Calculated properties

| Formula | Symmetry | Method | Mean longitudinal polar phonon [meV] |
|---|---|---|---|
| Mg₂P₂Zn | P3m1 | DFT-r2SCAN | 38 |